| compound | symmetry | case | theory | remark | result |
|---|---|---|---|---|---|
| TiNb2Ru4Al | R-3m | neutral Ti vacancy, 32-atom cell | HSE06 | - | average DOS within approximately ±0.4 eV of the Fermi level 0.092 states/eV per atom |
| W3MoSi8 | Cmmm | - | PBEsol | - | average DOS within approximately ±0.4 eV of the Fermi level 0.130 states/eV per atom |
| tetragonal Al5Ta4 | I4/mmm, No. 139 | neutral interstitial H atom, 27 atoms/cell | GAM | - | average DOS within approximately ±0.4 eV of the Fermi level 0.418 states/eV per atom |
| monoclinic AlAu4Ag4 | Cm, No. 8 | - | r2SCAN | - | average DOS within approximately ±0.4 eV of the Fermi level 0.276 states/eV per atom |
| triclinic AlIn2Sb3 | P1, No. 1 | Ge on the Al site, 1 of 6 replaced | HSE12s | - | average DOS within approximately ±0.4 eV of the Fermi level 0.345 states/eV per atom |
| triclinic CrMo6TiN8 | P-1, No. 2 | neutral interstitial C atom, 32 atoms/cell | PBEsol | doubtful: it relaxed to a cell whose proportions differ from the given one's by over 8% | average DOS within approximately ±0.4 eV of the Fermi level 0.370 states/eV per atom |
| tetragonal Mo5WTa | I4mm, No. 107 | Ti on the Mo site (site 1 of 5), 1 of 25 replaced | r2SCAN | - | average DOS within approximately ±0.4 eV of the Fermi level 0.479 states/eV per atom |
| monoclinic Ni3FeP2 | C2/c, No. 15 | - | r2SCAN | - | average DOS within approximately ±0.4 eV of the Fermi level 0.431 states/eV per atom |
| orthorhombic TaNb3 | Fmmm, No. 69 | - | SG4 | - | average DOS within approximately ±0.4 eV of the Fermi level 1.385 states/eV per atom |
| Zr2Rh3Si | R-3m | neutral N interstitial, 24-atom cell | HSE06 | - | average DOS within approximately ±0.4 eV of the Fermi level 0.385 states/eV per atom |
| tetragonal UAsTe | P4/nmm, No. 129 | Bi on the Te site, 1 of 8 replaced | rVV10 | - | average DOS within approximately ±0.4 eV of the Fermi level 1.686 states/eV per atom; DOS spin polarization near E_F 78.77 %; total magnetic moment per cell 17.85 Bohr magnetons; largest single-site spin moment (m_max) 2.088 Bohr magnetons |
| monoclinic Ta3Si5C8 | Pm, No. 6 | Sb on the Si site (site 4 of 5), 1 of 10 replaced | HSEsol | - | average DOS within approximately ±0.4 eV of the Fermi level 0.226 states/eV per atom |
| BaIr4Ge6 | I-42m | - | r²SCAN+rVV10+SOC | - | average DOS within approximately ±0.4 eV of the Fermi level 0.230 states/eV per atom |
| MgMnHfSe4 | Imma | neutral Mn vacancy, 28-atom cell | PBEsol | doubtful: the average over energy may be far from the value at the Fermi level itself, and can even change the other way | average DOS within approximately ±0.4 eV of the Fermi level 0.196 states/eV per atom |
| Cr6PdRh | Pm-3 | - | AM05 | - | average DOS within approximately ±0.4 eV of the Fermi level 1.307 states/eV per atom |
| cubic RhRuHf2 | Fm-3m, No. 225 | Pd on the Rh site, 1 of 8 replaced | AM05 | - | average DOS within approximately ±0.4 eV of the Fermi level 0.729 states/eV per atom |